{"compound": "bare Mo(110)", "system": "reaction [CH3O3S]* + Mo(CO)6 → [CH3O3S]Mo(CO)5* + CO at a full inhibitor layer of methanesulfonic acid (bound by MeSO3H → CH3SO3* + ½ H2; 5.9 per nm²), less one molecule per cell,, 1.54 nm² cell", "method": "rev-vdW-DF2//r2SCAN+rVV10", "remark": "not checked against measurements; the reference layer relaxed to a lower form", "transition-state energy (relative to the separated reactants) [eV]": 0.83, "activation barrier (from the adsorbed state) [eV]": 1.22, "reaction energy (from the separated reactants to the adsorbed products) [eV]": 0.42, "reaction energy (from the separated reactants to the separated products) [eV]": 0.56}
{"compound": "a-SiO2 with a surface OH coverage of 4.1 per nm²", "system": "reaction O-H* + MoCl5 → O-MoCl4* + HCl at a full inhibitor layer of CF3COOH (bound by CF3COOH + OH* → C2O2F3* + H2O; 3.4 per nm²), less one molecule per cell,, 1.45 nm² periodic slab model", "method": "rev-vdW-DF2//r2SCAN+rVV10", "remark": "not checked against measurements; one patch of a glass that a learned potential made; the slab has a lower form", "transition-state energy (relative to the separated reactants) [eV]": 0.53, "activation barrier (from the adsorbed state) [eV]": 1.11, "shift of the transition-state energy by the inhibitor (inhibited less uninhibited surface, each at its best site) [eV]": 0.84, "reaction energy (from the separated reactants to the adsorbed products) [eV]": 0.21, "reaction energy (from the separated reactants to the separated products) [eV]": 0.09}
{"compound": "bare Ru(0001)", "system": "reaction Ru(tmm)(CO)3 → C7H5O3Ru* + H* (by C-H scission; Ru(tmm)(CO)3 = tricarbonyl(trimethylenemethane)ruthenium) at a full inhibitor layer of pentanenitrile (bound by BuCN → C5H8N* + ½ H2; 2.5 per nm²), 1.57 nm² cell", "method": "optB88-vdW//r2SCAN+rVV10", "remark": "not checked against measurements", "transition-state energy (relative to the separated reactants) [eV]": 0.40, "activation barrier (from the adsorbed state) [eV]": 1.25, "shift of the transition-state energy by the inhibitor (inhibited less uninhibited surface, each at its best site) [eV]": 3.13, "reaction energy (from the separated reactants to the adsorbed products) [eV]": 0.04}
{"compound": "a-Al2O3 with a surface OH coverage of 7.2 per nm²", "system": "reaction MoCl5 → MoCl4* + Cl* at a full inhibitor layer of benzenethiol (bound by PhSH + OH* → C6H5S* + H2O; 2.7 per nm²), less one molecule per cell,, 1.11 nm² periodic slab model", "method": "optB88-vdW//r2SCAN+rVV10", "remark": "not checked against measurements; one patch of a glass that a learned potential made; the slab has a lower form", "transition-state energy (relative to the separated reactants) [eV]": -1.00, "activation barrier (from the adsorbed state) [eV]": 0.84, "shift of the transition-state energy by the inhibitor (inhibited less uninhibited surface, each at its best site) [eV]": 0.58, "reaction energy (from the separated reactants to the adsorbed products) [eV]": -1.31}
{"compound": "bare W(110)", "system": "reaction [C2H5O]* + Hf(OtBu)4 → OtBu* + [C2H5O]Hf(OtBu)3 (Hf(OtBu)4 = tetrakis(tert-butoxo)hafnium) at a full inhibitor layer of ethanol (bound by EtOH → C2H5O* + ½ H2; 6.7 per nm²), 1.48 nm² cell", "method": "optB88-vdW//r2SCAN+rVV10", "remark": "not checked against measurements; from a constrained structure, not a true saddle", "transition-state energy (relative to the separated reactants) [eV]": 4.25, "activation barrier (from the adsorbed state) [eV]": 5.36}
{"compound": "hydrogenated amorphous silicon carbonitride (SiCN:H) with 21% H (modelled as Si46N32C26H28)", "system": "reaction Si-H + HF → Si-F + H2 of one molecule with one Si-H bond, at one 1.49 Å bond picked as typical, with the attacked Si bonded to H at 1.49, N at 1.80, C at 1.88 and C at 1.96 Å, and the leaving H to 1 Si", "method": "PBE0-D3(BJ) on r2SCAN+rVV10 geometries", "remark": "barely checked against measurements; the glass is a bond-switching model; this glass's gap and easiest reactions may be those of defects; probably about 0.2 eV too low, to judge by coupled cluster on molecules", "transition-state energy (relative to the free gas and the empty glass) [eV]": 1.28, "activation barrier (from the molecule's lowest state beside the bond) [eV]": 1.78}
{"compound": "a-HfO2 with a surface OH coverage of 6.7 per nm²", "system": "reaction O-H* + Hf(OtBu)4 → O-Hf(OtBu)3* + tBuOH (Hf(OtBu)4 = tetrakis(tert-butoxo)hafnium) at a full inhibitor layer of (dimethylamino)trimethylsilane (bound by SiMe3(NMe2) + H* → SiC3H9* + C2H7N; 2.5 per nm²), 1.19 nm² periodic slab model", "method": "r2SCAN+rVV10", "remark": "not checked against measurements; a surface atom is drawn up, over an unknown barrier; one patch of a glass that a learned potential made; the top may be a constrained point on the way into the layer", "transition-state energy (relative to the separated reactants) [eV]": 0.43, "shift of the transition-state energy by the inhibitor (inhibited less uninhibited surface, each at its best site) [eV]": 2.50}
{"compound": "amorphous Si3N4 with 4.3 NH2 and 4.3 NH per nm²", "system": "reaction [C4H7O2]* + Ru(tmm)(CO)3 → [C4H7O2]Ru(tmm)(CO)2* + CO (Ru(tmm)(CO)3 = tricarbonyl(trimethylenemethane)ruthenium) at a full inhibitor layer of butanoic acid (bound by nPrCOOH + NH2* → C4H7O2* + NH3; 4.3 per nm²), less one molecule per cell,, 1.16 nm² cell", "method": "ωB97M-V//r2SCAN+rVV10", "remark": "not checked against measurements; an unconfirmed saddle; its edge-sharing tetrahedra may be unusually reactive; one patch of a glass that a learned potential made; the slab has a lower form", "transition-state energy (relative to the separated reactants) [eV]": 1.34, "activation barrier (from the adsorbed state) [eV]": 2.00}
{"compound": "bare TiN(100) slab", "system": "reaction [C5H4N]* + Hf(NMe2)4 → NMe2* + [C5H4N]Hf(NMe2)3* (Hf(NMe2)4 = tetrakis(dimethylamido)hafnium) at a full inhibitor layer of pyridine (bound by pyridine → C5H4N* + ½ H2; 4.5 per nm²), 1.78 nm² periodic slab model", "method": "r2SCAN+rVV10", "remark": "not checked against measurements; from a constrained structure, not a true saddle", "transition-state energy (relative to the separated reactants) [eV]": 4.99, "activation barrier (from the adsorbed state) [eV]": 5.67}
{"compound": "BPSG with an atomic ratio B:P:Si = 3:2:14 (modeled as Si28B6P4O75)", "system": "reaction P-O + H2O → P-OH + H-O of one molecule with one P-O bond, local environment of one typical 1.56 Å bond: 4 O around the attacked P, 1 P and 1 Si around the departing O, with a 151° bond angle at the latter", "method": "r2SCAN on r2SCAN+rVV10 geometries", "remark": "barely checked against measurements; the glass is a bond-switching model; other bonds change too; probably about 0.2 eV too low, to judge by coupled cluster on molecules; the highest of 2 saddles; the H passes by way of another atom; a higher saddle may lie on the way", "transition-state energy (relative to the free gas and the empty glass) [eV]": 1.40}
{"compound": "bare Cu(111) slab", "system": "reaction Ru(dmbd)(CO)3 → Ru(dmbd)(CO)2* + CO* (Ru(dmbd)(CO)3 = tricarbonyl(2,3-dimethylbutadiene)ruthenium) at a full inhibitor layer of acetylacetone (enol) (bound by Hacac → C5H7O2* + ½ H2; 2.7 per nm²), less one molecule per cell,, 1.48 nm² periodic slab model", "method": "optB88-vdW//r2SCAN+rVV10", "remark": "not checked against measurements; from a constrained structure, not a true saddle; the inhibitors move aside, over an unknown barrier", "transition-state energy (relative to the separated reactants) [eV]": -0.57, "activation barrier (from the adsorbed state) [eV]": 0.58}
{"compound": "Ta2O5 in the amorphous state", "system": "reaction Ta-O + NH3 → Ta-NH2 + H-O of one molecule with one Ta-O bond, for cleavage of one 2.04 Å bond selected for a low transition-state energy, where the attacked Ta has 6 O neighbors and the departing O has 2 Ta neighbors, with an Ta–O–Ta angle of 159°", "method": "rev-vdW-DF2 on r2SCAN+rVV10 geometries", "remark": "barely checked against measurements; a learned potential made the glass; other bonds change too; probably about 0.2 eV too low, to judge by coupled cluster on molecules; the search is unsure in glasses with a metal; the attacked bond doesn't fully break; includes a lasting rearrangement of the glass; a higher saddle may lie on the way", "transition-state energy (relative to the free gas and the empty glass) [eV]": 0.17}